{"compound": "akimotoite (MgSiO3)", "method": "DFT (r2SCAN)", "bulk modulus B [GPa]": 212, "lab value": "bulk modulus = 212 GPa (ilmenite, adiabatic)"}
{"compound": "monoclinic Cd2Zn2TeSe3", "space_group": "C2, no. 5", "method": "r2SCAN+rVV10", "bulk modulus B [GPa]": 57}
{"compound": "hexagonal Pd2Sn3", "space_group": "P6_3/mmc, no. 194", "method": "DFT (r2SCAN)", "bulk modulus B [GPa]": 100}
{"compound": "hexagonal TaBeB", "space_group": "P-6m2, no. 187", "method": "DFT (r2SCAN)", "bulk modulus B [GPa]": 255}
{"compound": "cubic Mg2Ir6B", "space_group": "Fm-3m, no. 225", "method": "DFT (r2SCAN)", "bulk modulus B [GPa]": 253}
{"compound": "cubic MgS", "space_group": "F-43m, no. 216", "method": "r2SCAN+rVV10", "bulk modulus B [GPa]": 61, "lab value": "MgS (Fm-3m): bulk modulus = 78.9 GPa"}
{"compound": "monoclinic Li4Sr3Ge2N6", "space_group": "C2/m, no. 12", "method": "DFT (r2SCAN)", "bulk modulus B [GPa]": 92}
{"compound": "trigonal Ba2TeCl2", "space_group": "P-3m1, no. 164", "method": "DFT (r2SCAN)", "bulk modulus B [GPa]": 31}